Simulation summary

[HISS] RhCa8 (space group Fm-3m, No. 225): minimum optical phonon frequency ω_min at the Γ point (imaginary modes negative) = 61.46 cm⁻¹
[PET-MAD-S 1.6 (machine-learned potential)] body-centered tetragonal NbO2 (space group I41/a, No. 88), at 6 GPa: minimum optical phonon frequency ω_min at the Γ point (imaginary modes negative) = 51.76 cm⁻¹
[SevenNet-0 (machine-learned potential)] CdKPS4 (space group I-4, No. 82): minimum optical phonon frequency ω_min at the Γ point (imaginary modes negative) = -34.17 cm⁻¹
[MACE-MPA-0 (machine-learned potential)] Zn2K2STeSe (space group Cm, No. 8): minimum optical phonon frequency ω_min at the Γ point (imaginary modes negative) = 42.52 cm⁻¹
[GGA-PBEsol] In4GeP2Te (space group I-42m): minimum optical phonon frequency ω_min at the Γ point (imaginary modes negative) = 48.50 cm⁻¹
[GGA-PBEsol] CdMg3O4 (space group Pmm2): minimum optical phonon frequency ω_min at the Γ point (imaginary modes negative) = 86.81 cm⁻¹, average ε_∞ = 3.674, strong optical absorption onset E_onset at 10 μm⁻¹ = 2.997 eV, reflectance at 589 nm = 13.19 %, refractive index at a wavelength of 589 nm = 2.130, k at 589 nm = 0.135
[rVV10] C18H16S2 (space group P21/c, No. 14): minimum optical phonon frequency ω_min at the Γ point (imaginary modes negative) = 33.20 cm⁻¹
[MACE-MPA-0 (machine-learned potential)] NiVSc2O6 (space group P21/c, No. 14): minimum optical phonon frequency ω_min at the Γ point (imaginary modes negative) = 101.7 cm⁻¹
[r2SCAN+D3(BJ)] C18H8N4O2 (space group C2/m): minimum optical phonon frequency ω_min at the Γ point (imaginary modes negative) = 54.67 cm⁻¹
[r2SCAN+D3(BJ)] C22H14N2 (space group P21/c, No. 14): minimum optical phonon frequency ω_min at the Γ point (imaginary modes negative) = 38.38 cm⁻¹
[GGA-PBEsol] InBN2 (space group P3m1, No. 156): minimum optical phonon frequency ω_min at the Γ point (imaginary modes negative) = 175.1 cm⁻¹
[MACE-MPA-0 (machine-learned potential)] PbLa4AsTe2 (space group P2/m, No. 10): minimum optical phonon frequency ω_min at the Γ point (imaginary modes negative) = 53.83 cm⁻¹
[GGA-PBEsol] Ti2V3Fe (space group R-3m): minimum optical phonon frequency ω_min at the Γ point (imaginary modes negative) = 164.0 cm⁻¹
[SevenNet-0 (machine-learned potential)] Ca3Ta2O3S4 (space group P63): minimum optical phonon frequency ω_min at the Γ point (imaginary modes negative) = 54.13 cm⁻¹
[PET-OMAD-S (machine-learned potential)] Ta5Ge2C3 (space group R-3m, No. 166): minimum optical phonon frequency ω_min at the Γ point (imaginary modes negative) = 64.09 cm⁻¹
[HSE06 hybrid DFT] OsRuLaSi2 (space group I-4m2, No. 119): minimum optical phonon frequency ω_min at the Γ point (imaginary modes negative) = 118.0 cm⁻¹
[EAM (force field)] AgCuTi (space group P6/mmm, No. 191): minimum optical phonon frequency ω_min at the Γ point (imaginary modes negative) = -49.62 cm⁻¹
[GGA-PBEsol] AlMn5Pt6 (space group C2/m, No. 12) (remark: not the ground state): minimum optical phonon frequency ω_min at the Γ point (imaginary modes negative) = 60.70 cm⁻¹
[SOGGA] MgIrRhAl (space group F-43m): minimum optical phonon frequency ω_min at the Γ point (imaginary modes negative) = 178.4 cm⁻¹
[MACE-MPA-0 (machine-learned potential)] IrCoLa (space group Imma, No. 74), at 5 GPa: minimum optical phonon frequency ω_min at the Γ point (imaginary modes negative) = 69.96 cm⁻¹
[MACE-MPA-0 (machine-learned potential)] PdZrCa2O6 (space group Fm-3m, No. 225): minimum optical phonon frequency ω_min at the Γ point (imaginary modes negative) = -217.2 cm⁻¹
[PET-OMat-S (machine-learned potential)] Pt2MnTi (space group P4/mmm, No. 123): minimum optical phonon frequency ω_min at the Γ point (imaginary modes negative) = 93.24 cm⁻¹
[MACE-MPA-0 (machine-learned potential)] Mo2V3Nb2 (space group R-3m, No. 166): minimum optical phonon frequency ω_min at the Γ point (imaginary modes negative) = 152.2 cm⁻¹
[PET-MAD-S 1.6 (machine-learned potential)] CuAgSe (space group P63/mmc, No. 194): minimum optical phonon frequency ω_min at the Γ point (imaginary modes negative) = -26.36 cm⁻¹